DFT results

V8Pd (I4/mmm), at 1.5 GPa by r2SCAN+SOC => electronic density of states near the Fermi level (within about 0.2 eV) 0.997 states/eV per atom
Mo2RhCo (Pmmm, No. 47), under uniaxial strain of +3.6% in the [001] direction by r2SCAN+SOC => electronic density of states near the Fermi level (within about 0.2 eV) 0.599 states/eV per atom, average Fermi velocity 4.625 10⁵ m/s
LaAuGa6 (P4/mmm, No. 123) by DFT-PBEsol => electronic density of states near the Fermi level (within about 0.2 eV) 0.275 states/eV per atom, shear modulus (VRH average) 38.30 GPa, Hill-averaged Young's modulus 99.73 GPa, elastic modulus C11 119.5 GPa, elastic modulus C12 63.08 GPa, elastic modulus C13 63.32 GPa
TiMoPt6 (P4/mmm, No. 123) by PBEsol+SOC => electronic density of states near the Fermi level (within about 0.2 eV) 0.963 states/eV per atom, largest local magnetic moment (spin contribution) 1.013 Bohr magnetons, maximum absolute site-resolved orbital moment m_orb 0.034 Bohr magnetons
Ta7Pt (I4/mmm), -0.5% uniaxial strain along [100] by rSCAN => electronic density of states near the Fermi level (within about 0.2 eV) 0.677 states/eV per atom
YAuNi (Imma, No. 74), with the lattice vectors of YPtNi by LDA (VWN) => electronic density of states near the Fermi level (within about 0.2 eV) 0.616 states/eV per atom
ZrRu2Sn (Fm-3m, No. 225), biaxially strained by -1% in the (001) plane by DFT-PBEsol => electronic density of states near the Fermi level (within about 0.2 eV) 0.104 states/eV per atom, energy difference ΔE with respect to the unstrained lattice 4.036 meV per atom, half-trace of the in-plane stress tensor (compression negative) -3.983 GPa
RuPt3Ni2 (P3m1, No. 156) by LDA (VWN) => electronic density of states near the Fermi level (within about 0.2 eV) 1.765 states/eV per atom, spin polarization around the Fermi energy -40.34 %, largest local magnetic moment (spin contribution) 0.750 Bohr magnetons
Zr4Ag (I4/mmm, No. 139) by r2SCAN+SOC => electronic density of states near the Fermi level (within about 0.2 eV) 0.888 states/eV per atom
CoAlGe (P4/nmm, No. 129), biaxially strained by -1% in the (110) plane by r2SCAN+rVV10 => electronic density of states near the Fermi level (within about 0.2 eV) 0.325 states/eV per atom, spin polarization around the Fermi energy 21.88 %, largest local magnetic moment (spin contribution) 0.647 Bohr magnetons, energy difference ΔE with respect to the unstrained lattice 2.809 meV per atom, half-trace of the in-plane stress tensor (compression negative) -3.210 GPa
Rh2Sn3Ge (Fmm2, No. 42), with the lattice vectors of Rh2InSn3 by DFT-PBEsol => electronic density of states near the Fermi level (within about 0.2 eV) 0.416 states/eV per atom
Ta3Mo5 (Fmmm), on the lattice of W3Mo5 by DFT-PBEsol => electronic density of states near the Fermi level (within about 0.2 eV) 0.472 states/eV per atom